Computed values

Task: estimate the ωB97M-V/SMD//B3LYP-D4 with no outer waters result for [Ge(OH)₃]- (solvent: water) (trigonal pyramidal, singlet).
Answer: HOMO energy -7.927 eV, LUMO energy (may be a diffuse state) 1.351 eV, continuum solvation energy -306.7 kJ/mol and dipole moment (about the center of mass) 6.01 D